DFT (r2SCAN) gives a Co_{Ti} center (site 2 of 3) in rhombohedral Ti2S3 in R-3, #148 (1 in 12) (remark: doubtful) a net spin moment of the cell of 1.247 μB.
hybrid DFT (HSE06) predicts that a thin (100)-oriented layer of MnCoSn4 (about 10 Å thick, with Pb for the outermost Sn) (remark: doubtful) has a work function of 3.8 eV.
r2SCAN+rVV10 gives a Zn_{Pd}^{×} center (site 1 of 2) in monoclinic Pd3Zn2O8 in C2/m, #12 (26-atom cell) a net spin moment of the cell of 1.97 μB and a largest spin moment on one atom of 0.197 μB.
PET-OMAD-S (machine-learned potential) gives tetragonal Sc2MoGa5 in I4mm, #107 a shear modulus (Hill average) of 43.49 GPa, a Young's modulus (Hill average) of 114.8 GPa, an elastic constant C11 of 150.8 GPa, an elastic constant C12 of 87.16 GPa, an elastic constant C13 of 77.72 GPa and an elastic constant C33 of 173.8 GPa.
SOGGA gives tetragonal YMo2Si2C in P4/mmm, #123 a density of states within about 0.4 eV of the Fermi level of 0.549 states/eV per atom.
r2SCAN+rVV10 predicts that a Br_{Te} center (site 2 of 2) in trigonal ordered W0.5Mo0.5STe in P-3m1, #164 (6.25% Br) has a lattice constant a of 3.326 Å, a lattice constant c of 26.90 Å, a mean distance from the doped site to its 3 nearest neighbours of 2.618 Å and a change in volume per atom of -0.366 %.
HISS predicts that a thin (001)-oriented layer of YFe4Sn6 (about 9 Å thick (on the ordered crystal's own axes), with Pb for the outermost Sn) has a calculated band gap of 0.0 eV.
DFT (r2SCAN) gives a (100)-oriented surface of tetragonal BaNiGe in P4/nmm, #129 (10.3 Å film) a surface energy of 0.7 J/m².
hybrid DFT (HSE06) gives the (001) surface of Zr4Al in I4/m (4.2 Å film) a calculated band gap of 0.0 eV.
r2SCAN+D3(BJ) gives Cl substituting for Se (site 4 of 4) in HfZr2TaSe8 in C2/m (1 in 16) a density of states within about 0.4 eV of the Fermi level of 0.373 states/eV per atom.
hybrid DFT (HSE06) gives the (101) surface of CaZn4Al2 in I4/mmm (4.1 Å film) (remark: doubtful: it includes the strain energy of another functional's geometry) a surface energy of 0.9 J/m².
r2SCAN+rVV10 gives monoclinic IrBr3 in C2/m, #12 a hole mass (harmonic mean over directions) of 1.314 m_e.
hybrid DFT (HSE06) predicts that a Vac_{W}^{×} center (site 4 of 4) in tetragonal V5W11 in P4/mmm, #123 (32-atom cell, V-rich) (remark: doubtful: it includes the strain energy of another functional's geometry) has a formation energy of 4.5 eV.
DFT (r2SCAN) predicts that a V_{Ag}^{×} center (site 2 of 5) in trigonal Ag5In3 in P3m1, #156 (32-atom cell) has a density of states within about 0.4 eV of the Fermi level of 0.325 states/eV per atom.
PET-OMat-S (machine-learned potential) gives TaNb4Fe in C2/m a transverse speed of sound in a polycrystal of 1.942 km/s and an elastic Debye temperature of 254.3 K.
DFT (r2SCAN) predicts that a (100)-oriented surface of tetragonal ordered In0.8Al0.2As in I-4, #82 (9.5 Å film) has a surface energy of 0.9 J/m².